Computed values

r²SCAN gives InGaAlP3 (space group Cm) (on the lattice of InGaAlAs3) a nearest-neighbor distance averaged over all atoms of 2.477 Å and a mean distance d_avg of the 4 nearest atoms from the P site of 2.519 Å.

GGA-PBEsol predicts that BaAu2SiTe3Se (space group Cm) (on the lattice of BaAg2SiTe3Se) has a nearest-neighbor distance averaged over all atoms of 2.605 Å and a mean distance d_avg of the 4 nearest atoms from the Au site of 2.815 Å.